We ran ωB97X-D3(BJ) on the gas-phase protolysis MoO2F2 + (CH3)3CNH2 → MoO2((CH3)3CNH)F + HF and found that its new Mo–N bond length in the first product is 1.90 Å, its BO_Mayer(Mo–N) of the new bond in product 1 is 1.06, its Hirshfeld charge q(Mo) in the first product is 0.97 e, its d(H–F) of the new bond in the second product is 0.93 Å and its Mayer bond order of the new H-F bond in the second product is 0.97.